First-principles data

r2SCAN+rVV10 gives NbFe2 in Fd-3m (keeping the LuFe2 lattice) a net magnetic moment of 1.54 μB per atom.
EAM (force field) predicts that Zr4CoNi in I422 has an elastic constant C44 of 51.98 GPa, a Poisson's ratio (Hill average) of 0.368, a longitudinal speed of sound in a polycrystal of 4.855 km/s, a transverse speed of sound in a polycrystal of 2.218 km/s and an elastic Debye temperature of 284.1 K.